Simulation summary

## a-InGaZnO4 (low density, 5.24 g/cc), Zn atom (neighbours O at 1.91, 1.96 and 2.07 Å; H at 1.59 Å; nearest metal Zn at 2.85 Å; 1.59 Å from the defect) at an O vacancy holding one H (charge -1; as H on metal; the missing O was bonded to 1 Ga and 2 Zn; nearest metals Zn at 1.6 Å, Ga at 1.7 Å, Zn at 2.1 Å, Zn at 2.8 Å and Zn at 3.7 Å)
LAK on r2SCAN geometries results
remark: such values missed their lab check; a learned potential made the glass; it may ionize in a larger cell; metals trap two of the electrons, and in HSE06 such forms are almost never as stable as charge +1
electric quadrupole interaction constant C_Q(⁶⁷Zn): 21.7 MHz
asymmetry ηQ of the quadrupole coupling tensor: 0.11